DFT results

o-HfO2 (Pca2₁, polar), (001) film, biaxial strain ε = -1%, uniform switching, oxygen passing through the cation planes via the Pbcm structure / HSE06 on r2SCAN+rVV10 geometries (remark: not checked against measurements) / ferroelectric switching barrier: 197.2 meV per formula unit
HfO2:Te (Pca2₁, Te on 12.5% of cation sites), σ = 0, Hf28Te4O64 SQS (one configuration), lowest path found for P reversal of 32 f.u., no constraint on the path / HSE06 on r2SCAN+rVV10 geometries (remark: not checked against measurements) / ferroelectric switching barrier: 61.8 meV per formula unit
GaN (wurtzite), Be content 16.7% and Sn content 16.7% of cation sites, σ = 0, Ga32Be8Sn8N48 SQS (one configuration), lowest path found for P reversal of 48 f.u., no constraint on the path / DFT (r2SCAN) (remark: not checked against measurements) / ferroelectric switching barrier: 94.3 meV per formula unit
ZrO2:Ti (Pca2₁, Ti on 6.25% of cation sites), (111) film with ε_xx = ε_yy = -2% in the film plane, one Zr30Ti2O64 SQS supercell, homogeneous reversal, former spacer layers carrying the polarization afterwards and former polar layers acting as spacers / DFT (LDA) (remark: not checked against measurements) / ferroelectric switching barrier: 33.1 meV per formula unit / energy of the polarization-reversed state with respect to the starting state, for a fixed dopant arrangement: 0.0 meV per formula unit / spontaneous polarization P_s (half the switched charge along c): 62.0 μC cm⁻²
wurtzite Al0.75Sc0.25N with Hf on 8.33% of the cation sites and C on 8.33% of the anion sites, stress-free, one quasi-random Al32Sc12Hf4C4N44 cell, uniform polarization reversal through the layered hexagonal structure / HSE06 on r2SCAN+rVV10 geometries (remark: not checked against measurements) / ferroelectric switching barrier: 95.9 meV per formula unit
polar orthorhombic (Pca21) HfO2 with Er on 6.25% of the cation sites and compensating vacancies on 1.56% of the O sites, σ = 0, Hf30Er2O63 SQS (one configuration), lowest path found for P reversal of 32 f.u., no constraint on the path / DFT-PBEsol (remark: not checked against measurements) / ferroelectric switching barrier: 50.9 meV per formula unit
Gd-substituted wurtzite GaN (50% cation-site substitution), σ = 0, Ga24Gd24N48 SQS (one configuration), lowest path found for P reversal of 48 f.u., no constraint on the path / DFT-PBEsol (remark: not checked against measurements) / ferroelectric switching barrier: 40.2 meV per formula unit
HfO2:(Y,Nb) in the polar Pca2₁ phase, on 12.5% and 12.5% of cation sites respectively, fully relaxed at zero stress, one Hf24Y4Nb4O64 special quasirandom structure, uniform switching path that exchanges the polar and spacer layers / DFT (r2SCAN) (remark: not checked against measurements; another path to the same state is lower) / ferroelectric switching barrier: 43.5 meV per formula unit
polar orthorhombic (Pca21) ZrO2 with Gd on 3.12% of the cation sites and Ta on 3.12% of the cation sites, stress-free, one quasi-random Zr30GdTaO64 cell, uniform polarization reversal with the polar and spacer layers swapping roles / DFT (r2SCAN) (remark: not checked against measurements; another path to the same state is lower) / ferroelectric switching barrier: 70.8 meV per formula unit
o-ZrO2 (Pca2₁, polar), (111) film, biaxial strain ε = -1%, uniform switching, spacer layer becoming polar and polar layer becoming spacer / DFT (r2SCAN) (remark: not checked against measurements) / ferroelectric switching barrier: 39.2 meV per formula unit / spontaneous polarization P_s (half the switched charge along c): 54.1 μC cm⁻²
ZrO2:Te (Pca2₁, Te on 12.5% of cation sites), fully relaxed, one Zr28Te4O64 SQS, uniform shift-across (SA) switching path through Pbcm, O passing through the cation planes / DFT-PBEsol (remark: not checked against measurements) / ferroelectric switching barrier: 151.8 meV per formula unit / energy of the polarization-reversed state with respect to the starting state, for a fixed dopant arrangement: -0.7 meV per formula unit / spontaneous polarization P_s (half the switched charge along c): 73.4 μC cm⁻²
charge-compensated wurtzite Ga0.75Sc0.25N with 4.17% of the cation sites and 4.17% of the N sites vacant, stress-free, one Ga34Sc12N46 SQS, homogeneous ferroelectric reversal along the path through the layered-hexagonal nonpolar reference / r2SCAN+rVV10 (remark: not checked against measurements; includes an atom's hop to another site) / ferroelectric switching barrier: 276.4 meV per formula unit / energy of the polarization-reversed state with respect to the starting state, for a fixed dopant arrangement: 6.9 meV per formula unit
wurtzite Al0.67Sc0.33N with Hf on 6.25% of the cation sites and compensating vacancies on 2.08% of the cation sites, stress-free, one quasi-random Al28Sc16Hf3N48 cell, lowest unconstrained path found for polarization reversal in 48 formula units / HSE06 on r2SCAN+rVV10 geometries (remark: not checked against measurements) / ferroelectric switching barrier: 45.0 meV per formula unit
In-substituted wurtzite Al0.75Sc0.25N (4.17% cation-site substitution), σ = 0, Al34Sc12In2N48 SQS (one configuration), lowest path found for P reversal of 48 f.u., no constraint on the path / DFT (LDA) (remark: not checked against measurements) / ferroelectric switching barrier: 75.1 meV per formula unit
wurtzite AlN with Sc on 8.33% of the cation sites, (0001) film at 0% biaxial strain, one quasi-random Al44Sc4N48 cell, uniform polarization reversal through the layered hexagonal structure / DFT (r2SCAN) (remark: not checked against measurements) / ferroelectric switching barrier: 385.3 meV per formula unit / energy of the polarization-reversed state with respect to the starting state, for a fixed dopant arrangement: 0.0 meV per formula unit
polar orthorhombic (Pca21) Hf0.5Zr0.5O2 with Sc on 6.25% of the cation sites and compensating vacancies on 1.56% of the O sites, (111) film at -3% biaxial strain, one quasi-random Hf15Zr15Sc2O63 cell, lowest unconstrained path found for polarization reversal in 32 formula units / DFT (LDA) (remark: not checked against measurements; the path passes a structure below both polar states; its saddle is one of uniform reversal) / ferroelectric switching barrier: 12.4 meV per formula unit